First-principles data

formula & case & method & quadrupole coupling constant C$_Q$(²⁷Al) [MHz] & site spin magnetisation (Voronoi-cell integration) [electrons] \\
\hline
alpha-Al$_2$O$_3$ & Ir substituting for Al, charge +2, spin 1, about C1 symmetry, nucleus: Al with 6 O at 1.79 to 2.12 Å, 2.89 Å from the atom with the most spin & DD-PBE0 on HSE06 geometries & -4.14 & 0.002 \\
AlN & complex formed by B substituting for Al and C substituting for N, charge 0, spin 1/2, about C1 symmetry, nucleus: Al with 3 N at 1.87 to 1.90 Å and 1 C at 2.00 Å, 2.0 Å from the atom with the most spin & DD-PBE0 on HSE06 geometries & 4.13 & 0.011 \\